At the HSE06 level, O_{S} in B1 lead monosulfide shows a d_NN(O–Pb) at q = 0 of 2.30 Å and a Δr(O) from the lattice site, q = 0 of 0.74 Å.